First-principles data

According to rev-vdW-DF2, SiCl on the (0001) surface of cobalt (remark: this method missed its lab check; some starts fell apart, so it may be short-lived) has a formation energy relative to SiH4(g), HCl(g) and H2(g) of -2.01 eV. At the HSE06-D3(BJ)//r²SCAN+rVV10 level, the reaction O-H* + MoO2Cl2 → O-MoO2Cl* + HCl on hydroxylated monoclinic ZrO2(-111), with 4.5 bridging OH per nm² (1.33 nm² cell) (remark: not checked against measurements) shows a final-state energy with products adsorbed, relative to reactants at infinite separation of -2.81 eV, a net reaction energy with reactants and products at infinite separation of -2.13 eV and a gaseous product desorption energy of 0.68 eV. According to r²SCAN + a Boltzmann size-effect model, γ′-AlCu3 (top surface (010), transport along [100], monocrystalline, completely diffuse boundary scattering, cell chosen with a < b) (remark: not checked against measurements; its bulk resistivity comes from a calculation that missed its lab check) has a line resistivity at 295 K (5 nm CD, aspect ratio 1) of 18.8 μΩ cm, a line resistivity at 295 K (10 nm CD, aspect ratio 1) of 11.1 μΩ cm and a line resistivity at 295 K (20 nm CD, aspect ratio 1) of 7.15 μΩ cm. At the DFT (r2SCAN) level, a Zn atom (neighbours O at 1.97, 2.04, 2.06 and 2.25 Å; H at 1.66 Å; nearest metal Zn at 2.98 Å; 1.66 Å from the defect) at interstitial H (charge -1; as H on metal; nearest metals Zn at 1.7 Å, Ga at 1.7 Å, Zn at 2.8 Å, Zn at 2.9 Å and Ga at 3.1 Å) in amorphous In-Ga-Zn-O (In:Ga:Zn = 5:1:3) (remark: not checked against measurements; a learned potential made the glass; usually not the lowest form at this charge; includes a lasting rearrangement of the glass; without the cell's charged background, about 0.2 eV higher per unit of positive charge; with the core hole its sign may differ) shows a Zn 1s XPS binding energy shift (initial-state approximation) referenced to the mean of all Zn sites in the defect-free film of 0.11 eV and an initial-state Zn 1s core-level shift (CLS) from the same atom's binding energy in the pristine structure of 0.41 eV. According to r²SCAN-D4//PBE0-D3(BJ), the gas-phase reaction ZrCl4 + H2S → ZrCl3(SH) + HCl (remark: not checked against measurements) has a reaction enthalpy at 298 K of 64.7 kJ/mol. At the transition-state theory on optB88-vdW//r²SCAN+rVV10 level, tetraisopropoxohafnium adsorbed on AlN(0001) with θ(NH2) = 0.75 and θ(NH3) = 0.25 per top-layer Al atom (lateral cell area: 1.00 nm²) (remark: not checked against measurements; crowded by its periodic images; the polar slab has an unscreened field) shows an Arrhenius activation energy for molecular desorption (250 °C) of 1.53 eV, a log10[k_des,mol (s⁻¹)] at 150 °C of 2.6, a log10[k_des,mol (s⁻¹)] at 250 °C of 6.1, a log10[k_des,mol (s⁻¹)] at 350 °C of 8.4 and a log10[k_des,mol (s⁻¹)] at 450 °C of 10.1. According to DFT (r2SCAN), a Ga atom (bonded to 4 O; 3.85 Å from the defect) at an O vacancy (charge 0; the missing O was bonded to 2 Ga and 1 Zn; nearest metals Ga at 1.6 Å, Ga at 1.7 Å, Zn at 2.6 Å, Ga at 3.3 Å and Zn at 3.5 Å) in amorphous InGaZnO4 with a low mass density of 5.24 g cm⁻³ (remark: such values missed their lab check; a learned potential made the glass) has a ⁷¹Ga NMR quadrupolar coupling parameter C_Q of 13.9 MHz and an EFG asymmetry parameter η of 0.18. According to ωB97M-V//ωB97X-D3(BJ), the gas-phase dissociation Zr(SiH3)4⁻ → Zr(SiH3)3⁻ + SiH3 (remark: not checked against measurements) has a dissociation energy at 0 K of 2.82 eV.